Computed values

MVS run on Hf2ZrRu3Ge2Si (space group Amm2) finished: average DOS within approximately ±0.4 eV of the Fermi level = 0.412 states/eV per atom
DFT (r2SCAN) run on L12 ZrAl3 (space group Pm-3m), Hf incorporated on the Zr sublattice, 1 in 8 finished: energy of substitution = 0.40 eV